DFT results

formula	symmetry	system	functional	remark	result
RuRh₂In₃	I4/mmm	-	PBEsol	-	volume per atom 16.2 Å^3/atom
Cd₃MnTe₄	R3m	-	PBEsol	-	volume per atom 33.3 Å^3/atom
BaSr₂MgBi₂O	I4mm	-	MACE-MPA-0 (machine-learned potential)	-	volume per atom 33.9 Å^3/atom
Ba₄SbTe₂I	I4/mmm	-	LDA	doubtful: it includes the strain energy of another functional's geometry	formation enthalpy -1.64 eV/atom
Ta₅Rh	C2/m	-	r2SCAN	-	a-axis lattice constant 10.28 Å; unit cell dimension b 3.303 Å; unit-cell parameter c 6.443 Å; ρ 16.16 g cm⁻³; average nearest-neighbor distance 2.800 Å; conventional unit-cell parameter β 108.9 deg
Mg₂SnTe₃	P3̄m1	-	HSE06	doubtful: the gap is so narrow that the bands may be crossed or inverted	calculated minimum direct band gap 1.343 eV
CeRu₂As₂	I4/mmm	-1% (001) biaxial strain	PBEsol	doubtful	near-Fermi-level density of states (DOS, window half-width ≈ 0.2 eV) 1.643 states/eV per atom
Mg₂AlBiO₆	R3	+0.8% (0001) biaxial strain	HSE06+BSE	-	ground-state direct-exciton binding energy 0.539 eV; n at 589 nm including e–h interaction 2.216
GeSc₂Te₄	I4̄m2	-	LDA	doubtful: it includes the strain energy of another functional's geometry	formation enthalpy -0.81 eV/atom
Pt3ZrO	Pm-3m	on the lattice of Ti3ZrO	MACE-MPA-0 (machine-learned potential)	-	bulk modulus B0 225 GPa
Ta₂Ge₃	C2/m	-	r2SCAN	-	formation enthalpy -0.07 eV/atom
ordered In₀.₈Al₀.₂P₀.₄Sb₀.₆	C2	-	r2SCAN	-	volume per atom 24.0 Å^3/atom
YPd₂Ge₂	P4/nmm	-	PET-OMat-S (machine-learned potential)	-	volume per atom 18.7 Å^3/atom
uranium antimonide (USb)	Fm3̄m	-	HSE06	-	net spin moment 1.49 μB per atom
AgAuGeO₂	C2/c	-	SevenNet-0 (machine-learned potential)	doubtful: it relaxed to a cell whose proportions differ from the given one's by over 8%	arithmetic mean of the Voigt and Reuss shear moduli 9.52 GPa; Young's modulus (Voigt–Reuss–Hill average) 26.36 GPa; Poisson's ratio (Voigt–Reuss–Hill average) 0.385; longitudinal acoustic velocity (polycrystalline average) 2.486 km/s; aggregate shear-wave velocity VS 1.077 km/s; Debye temperature from elastic wave velocities 142.1 K
chloranil (C₆Cl₄O₂)	-	-1.5% (001) biaxial strain	GAM	doubtful	hole conductivity effective mass (directional harmonic mean) 2.935 m_0